Computed values

r²SCAN run on RbAgF3 (space group I4/mcm) finished: plasmonic quality factor −ε1/ε2 at 633 nm = 1.7, solar energy absorption of an opaque layer = 38 %